First-principles data

r2SCAN+rVV10 gives EtSH adsorbed on Si0.5Ge0.5(100)-(2×1), with one Cl on each dimer atom (non-dissociative adsorption, θ = 0.82 nm⁻²) (remark: one random arrangement of the alloy) a Bader net charge on the adsorbed molecule or its fragments of 0.01 e and an adsorption-induced vacuum level shift of 0.25 eV.

RPBE predicts that Sc substituting for Al at the coincidence interface of Al3Sc(111) with Ta-terminated WC-type TaN(0001) (one antisite atom per 0.87 nm², matched at 1:4 surface cells, rotated by 0°, TaN strained by -1.6% and -1.6%) (remark: not checked against measurements; an idealized interface, with no sites tried inside the TaN) has an energy of the solute at its most stable segregation site minus that on a substitutional site in bulk Al₃Sc of 0.16 eV.

rev-vdW-DF2 predicts that the band of the O-H stretch of hydrogen-bonded OH bonded to Si (the higher in wavenumber of 2 such; one mode per cell) on amorphous Si₂N₂O surface carrying 1.7 × 10¹⁴ NH₂, 3.4 × 10¹⁴ OH and 3.4 × 10¹⁴ NH per cm² (cell covering 1.2 square nanometres) (remark: one small patch, and a learned potential made the glass) has a bond length averaged over the stretching bonds of 0.980 Å.

ωB97M(2) with measured sublimation enthalpies predicts that the reaction Ru(cymene)(chd)(g) + 43 O3(g) → Ru(s) + 16 CO2(g) + 43 O2(g) + 11 H2O(g) (chd: 1,3-cyclohexadiene, cymene: p-cymene) (remark: the same calculation in ωB97M-V missed its lab check) has a reaction enthalpy ΔH at T = 298 K of -171.65 eV.

rev-vdW-DF2 gives the dissociation step Al(CH₃)(a) → Al(a) + CH₃(a) on molybdenum (110) (remark: the saddle is mainly another motion than the bond's breaking) a transition-state Al–C bond length for the bond being broken of 2.18 Å, a rigid-slab imaginary frequency at the first-order saddle point, given as a positive number of 51 cm-1, a net charge on the adsorbate at the saddle point (Bader partitioning) of 0.10 e and a ΔE_ZPE‡ for the forward reaction of -0.04 eV.

PBEsol Born charges predicts that the cell's unreacted C-H bonds (11, held in place) around the step C-H* + MoO2Cl2 → C-MoO2Cl* + HCl on H-terminated diamond(111) (one H per surface C atom) (cell covering 0.9 square nanometres) (remark: not checked against measurements; the product may have lower forms; rough, from few k-points) has an integrated molar absorption coefficient summed over their IR stretching bands (after the step, field normal to the surface) of 78 km/mol.

optB88-vdW//rev-vdW-DF2 predicts that Ta(NH₂)Cl₃_ads → Ta(HCl)(NH)Cl₂_ads on TaN(101̄1) (ε phase, N surface termination) (remark: the same calculation in rev-vdW-DF2 missed its lab check) has a barrier height from the adsorbed reactant to the transition state of 1.84 eV.

rev-vdW-DF2 predicts that the reaction CH3NH2* → CH3* + NH2* on Si-terminated NiSi2(111) has a transition-state C–N bond length for the bond being broken of 2.19 Å, a rigid-slab imaginary frequency at the first-order saddle point, given as a positive number of 526 cm-1, a net charge on the adsorbate at the saddle point (Bader partitioning) of -0.42 e and a ΔE_ZPE‡ for the forward reaction of -0.15 eV.

r2SCAN+rVV10 gives tetragonal (P42/nmc) HfO2 (clamped to the polar phase's (101) plane at 0% biaxial strain, in its own lowest orientation) (remark: not checked against measurements) a one third of the trace of the optical dielectric tensor of 4.77.

r2SCAN+rVV10 predicts that the reaction H* + H* → H2(g) (recombinative desorption) at the two atoms of one dimer (Si-H and Si-H) on Si(001)-2x1:H (cell cross-section 2.36 nm² parallel to the surface) has a ΔZPE‡ of -0.10 eV and a ZPE correction to the reaction energy, with separated products as the final state of -0.16 eV.

HSE06 ΔSCF on r2SCAN geometries gives a Ga atom (with a share of the trapped electrons; neighbours O at 1.89, 1.90 and 1.91 Å; nearest metal Ga at 2.37 Å; 2.28 Å from the defect) at interstitial H (charge -1; as a hydroxyl; nearest metals Ga at 2.3 Å, Ga at 2.6 Å, In at 2.9 Å, Ga at 2.9 Å and Zn at 3.0 Å) in a-InGaZnO₄ cooled at a rate of 270 × 10¹² K/s (remark: not checked against measurements; a learned potential made the glass; metals trap two of the electrons, and in HSE06 such forms are almost never as stable as charge +1; includes a lasting rearrangement of the glass; without the cell's charged background, about 0.2 eV higher per unit of positive charge) a Ga 2p chemical shift in binding energy, referenced to the average of all Ga sites in the defect-free film of -0.01 eV.

RPBE//rev-vdW-DF2 gives SiH₂OC(CH₃)(CHC(CH₃)(O))* → SiHOC(CH₃)(CHC(CH₃)(O))* + H* on Cu(111) a barrier height from the adsorbed reactant to the transition state of 0.31 eV.